Simulation summary

r2SCAN predicts that a carbon interstitial neighboring a carbon-on-silicon antisite defect in 4H-SiC (4H polytype, charge +1, Cs symmetry, local vibrational mode: the highest of 7, shared by the defect's C and C) has a KE(C)/KE(mode) for one of the defect's two C atoms of 0.50, a modal KE fraction on the other defect C of 0.48 and an angle between the c axis and the displacement of one of the two C atoms in the defect of 56 degrees.